compound  system  functional  remark  result
an N dangling bond (backed by two Si) with added H near the interface of Si3N4 on the polar faces of Al0.25Ga0.75N  2.8 Å into the amorphous Si3N4 from interface 1, the metal face, (0001), of Al0.25Ga0.75N against Si3N4  HSE06 hybrid DFT  one site in one model; a lower structure may be missing; not checked against measurements  binding energy (positive if bound) relative to a free H atom (charge 0 before and after) 4.83 eV; binding energy (positive if bound) relative to a free H atom (Fermi level at mid-gap of Al0.25Ga0.75N) 4.44 eV; binding energy (positive if bound) relative to a free H atom (Fermi level at the CBM of Al0.25Ga0.75N) 2.58 eV
substitutional Pt on the Si site with added H near the Si3N4/Si(001) interface  3.9 Å on the silicon side of interface no. 1  HISS  one site in one model; not checked against measurements  binding energy (positive if bound) relative to a free H atom (charge +1 before and after) 2.33 eV; binding energy (positive if bound) relative to a free H atom (charge 0 before and after) 2.09 eV; binding energy (positive if bound) relative to a free H atom (charge -1 before and after) 2.47 eV; binding energy (positive if bound) relative to a free H atom (charge -2 before and after) 2.51 eV; binding energy (positive if bound) relative to a free H atom (Fermi level at the VBM of Si) 2.33 eV; binding energy (positive if bound) relative to a free H atom (Fermi level at mid-gap of Si) 2.09 eV
Si vacancy-H complex in the near-interface region of SiO2 on polar faces of 4H-SiC  d = 0.7 Å into 4H-SiC, interface 1: SiO2/Si-face 4H-SiC(0001)  HSE06 hybrid DFT  one site in one model; the defect moves or rebonds away from this site; includes a wider rearrangement of the stack; the passivant doesn't stay bonded at the defect; its depth differs with its charge; not checked against measurements  binding energy (positive if bound) relative to a free H atom (charge +2 before and after) 1.81 eV; binding energy (positive if bound) relative to a free H atom (Fermi level at the VBM of 4H-SiC) 2.95 eV
oxygen-vacancy–hydrogen complex near the interface of m-HfO2(001) grown on a-SiO2  m-HfO2 side of interface 1, defect-interface separation 0.7 Å  HSE06 hybrid DFT  one site in one model; the defect moves or rebonds away from this site; the passivant doesn't stay bonded at the defect; a nearby site is lower; a lower state of another sort isn't counted; its depth differs with its charge; not checked against measurements  binding energy (positive if bound) relative to a free H atom (charge +2 before and after) 0.30 eV
Cu on Ga's site with added H near the interface of amorphous HfO2 on amorphous InGaZnO4  3.1 Å into the amorphous InGaZnO4 from interface 1  HISS  one site in one model; not checked against measurements  binding energy (positive if bound) relative to a free H atom (charge 0 before and after) 5.59 eV; binding energy (positive if bound) relative to a free H atom (Fermi level at the VBM of amorphous InGaZnO4) 6.72 eV; binding energy (positive if bound) relative to a free H atom (Fermi level at mid-gap of amorphous InGaZnO4) 5.22 eV; binding energy (positive if bound) relative to a free H atom (Fermi level at the CBM of amorphous InGaZnO4) 3.45 eV
N on Si's site with added H near the SiO2/Si(001) interface, model 2  8.3 Å on the silicon side of interface no. 1  r2SCAN meta-GGA  one site in one model; not checked against measurements  binding energy (positive if bound) relative to a free H atom (charge +1 before and after) 2.27 eV
N_O with added H near the a-Al2O3/a-InGaZnO4 interface  6.6 angstroms inside the InGaZnO4 (amorphous) from interface 2  HISS  one site in one model; includes a wider rearrangement of the stack; an unsure charge correction; its depth differs with its charge; not checked against measurements  binding energy (positive if bound) relative to a free H atom (charge +2 before and after) 5.20 eV
N on O's site with added H near the interface of amorphous SiO2 on amorphous InGaZnO4  1.3 Å into the amorphous SiO2 from interface 1  HSE06 hybrid DFT  one site in one model; the passivant doesn't stay bonded at the defect; not checked against measurements  binding energy (positive if bound) relative to a free H atom (charge +1 before and after) 4.52 eV; binding energy (positive if bound) relative to a free H atom (Fermi level at the VBM of amorphous InGaZnO4) 4.52 eV
N on O's site with added H near the interface of amorphous Al2O3 on β-Ga2O3(-201)  interface 1, 3.3 Å deep in β-Ga2O3  HISS  one site in one model; includes a wider rearrangement of the stack; an unsure charge correction; the passivant doesn't stay bonded at the defect; not checked against measurements  binding energy (positive if bound) relative to a free H atom (charge +5 before and after) 4.43 eV; binding energy (positive if bound) relative to a free H atom (Fermi level at the VBM of β-Ga2O3) 4.94 eV
H-decorated V_O near the interface between SiO2 and the polar GaN surfaces  SiO2/GaN interface #2 (N-polar, (000-1)), 1.4 Å on the amorphous SiO2 side  HISS  one site in one model; the passivant doesn't stay bonded at the defect; not checked against measurements  binding energy (positive if bound) relative to a free H atom (charge +1 before and after) 4.08 eV; binding energy (positive if bound) relative to a free H atom (Fermi level at the CBM of GaN) 1.58 eV
interfacial N dangling bond backed by three Ga, with H added, in Si3N4 on the polar faces of GaN  interface 2 (Si3N4 on N-polar GaN(000-1)), 1.0 Å into the GaN  HISS  one site in one model; the defect moves or rebonds away from this site; its rebonding leaves an atom further out short of a bond; a lower structure may be missing; a form with H as a separate proton is probably lower; not checked against measurements  binding energy (positive if bound) relative to a free H atom (Fermi level at the VBM of GaN) 2.31 eV